C13H9AgN4O3 (Cc) by r2SCAN+rVV10 → CBM effective mass 1.40 m_0
LaMoO5 (#14) by DFT-r2SCAN → DOS effective mass md* of the conduction band 4.6 m_0, CB effective density of states at 300 K 2.5e+20 per cm³, energy distance from the lowest conduction band to the next 0.00 eV, hole eff. mass 24 m_0, mh* (DOS) 23 m_0, Nv at 300 K 2.7e+21 per cm³
Li3P2Sc (#164) by DFT-r2SCAN → in-plane (ab) electron effective mass 0.40 m_0, electron effective mass me* along the c direction 0.50 m_0
Cr4Hf2Si5 (#72) by DFT-r2SCAN → average net Bader charge per Hf atom 1.44 e, average net Bader charge per Cr atom 0.47 e, average net Bader charge per Si atom -0.95 e
Hf3K2MnS8 (#160) by r2SCAN+rVV10 shifted to the HSE06 gap → calculated energy difference ΔE (absorption onset minus band gap) 0.27 eV, direct absorption edge (α = 10 μm⁻¹) 3.14 eV, direct absorption coefficient at 589 nm 1.2 per μm, maximum theoretical PV efficiency for a 0.5-micrometer-thick absorber (direct absorption only) 16.2 %
AlAu2Y (#194) by DFT-r2SCAN → electronic density of states at the Fermi level N(EF) 0.47 per eV per atom
Ba2MgZn4Si3 (P-4m2) by DFT-r2SCAN → barium 5p occupation number per atom 6.0, normalized first moment of the occupied Ba 5p projected density of states about EF -13.37 eV, zinc 3d occupation number per atom 10, normalized first moment of the occupied Zn 3d projected density of states about EF -7.51 eV, silicon 3p occupation number per atom 4.0, normalized first moment of the occupied Si 3p projected density of states about EF -2.49 eV
riotintoite (Al(SO4)(OH)·3H2O) by r2SCAN+rVV10 → hole mass mh at 20 degrees from [101] 14 m_0, hole mass mh at 2 degrees from [11−1] 20 m_0, hole mass mh at 13 degrees from [1−1−1] 46 m_0